Calculated properties

one Ar atom on free-standing monolayer h-BN with a triangular 16-atom hole (ten B and six N) whose 12 rim atoms are replaced by O, physisorption site on the upper side (defect sides inequivalent after relaxation) by HSE06-D3(BJ) on r2SCAN+rVV10 geometries → calculated zone-center energy gap in a periodic sheet of 112 atoms 6.04 eV
one N guest atom on free-standing monolayer 1H-MoS2 in which one S of the top face is swapped for O, where it lands from above by r2SCAN+rVV10 → calculated zone-center energy gap in a periodic sheet of 81 atoms 0.78 eV